First-principles data

optB88-vdW//r2SCAN+rVV10 run on amorphous SiO2 with 4.1 OH per nm², W(CO)6 adsorbed on a full inhibitor layer of (dimethylamino)trimethylsilane (bound by SiMe3(NMe2) + H* → SiC3H9* + C2H7N; 2.8 per nm²), less one molecule per cell,, 1.45 nm² cell (remark: not checked against measurements; one patch of a glass that a learned potential made; the slab has a lower form) finished: ΔE_ads for the molecularly adsorbed state (negative = stable) = -0.80 eV